Computed values

| crystal | space group | method | result |
|---|---|---|---|
| cubic K2CsSb | - | r2SCAN+rVV10 | energy above hull 0.0 meV/atom; cohesive energy 1.95 eV/atom; density 3.54 g/cm³; formation energy with spin-orbit coupling -0.596 eV/atom |
| AmFr3F8 | #139 | r²SCAN | field gradient Vzz (F) 9.32 ×10²¹ V/m²; field gradient's asymmetry (F) 0.03 |